Simulation summary

Mo1 N3 Y1 (No. 40), under biaxial strain of +0.75% in the (010) plane by PET-OMat-S (machine-learned potential) -> atomic volume 14.9 Å³/atom
Bi1 Ga2 S4 Sb1 (No. 3) by r²SCAN+rVV10 -> DOS within ~0.4 eV of E_F 0.114 states/eV per atom